Calculated properties

With r2SCAN+SOC, we obtain for CaMg₂Rh(010) surface (Pnma, no. 62) (d_slab = 7.8 Å) (remark: doubtful: it includes the strain energy of another functional's geometry) a specific surface energy of 0.87 J/m².